Calculated properties

[HSE06+D3] Sn(BF4)2 (Fm-3m): cell volume per atom = 16.8 Å^3/atom
[r2SCAN] NbMo (Pm-3m): crystallographic density D_x = 9.40 g/cm³, energy relative to the most stable decomposition products = -2 meV per atom, cohesive energy = 6.16 eV per atom, total density of states (TDOS) at E_F = 0.55 per eV per atom
[G0W0@r2SCAN, with spin-orbit coupling where it matters, at 300 K] BiZn2AlTe2 (P3m1), start: r²SCAN, carriers: holes: hole DOS effective mass (G0W0) = 0.33 m₀
[r2SCAN] Zr4N5 (I4/m): crystallographic density D_x = 6.15 g/cm³, energy relative to the most stable decomposition products = 56 meV per atom, cohesive energy = 6.98 eV per atom, total density of states (TDOS) at E_F = 0.19 per eV per atom
[anisotropic Eliashberg theory in r2SCAN] TiNb4O5 (P4/mmm), spin-orbit: if heavy: anisotropic Eliashberg Tc with the r2SCAN functional (incl. SOC correction, if any) = 3.3 K
[r2SCAN+U+rVV10] LiCuO2 (R-3m): cell volume per atom = 8.5 Å^3/atom
[r2SCAN+rVV10] zinc-blende InSb(110) slab: surface energy γ = 0.55 J/m2
[r2SCAN] LaNdZr2O7 (Imma), temperature: 300: phonon thermal conductivity along the c axis at room temperature from r2SCAN Boltzmann transport calculations = 1.32 W/mK